DFT results

Crystal; Space group; System; Theory; Remark; Result
YLu3Zr2P6; Amm2; -1.5% biaxial strain in the (010) plane; DFT (PBEsol); without LO-TO splitting; highest phonon wavenumber at q = 0 (without LO–TO splitting) 377 cm⁻¹
As2Ba; P21/m; -; r2SCAN meta-GGA; -; DOS near EF (about ±0.2 eV) 0.188 states/eV per atom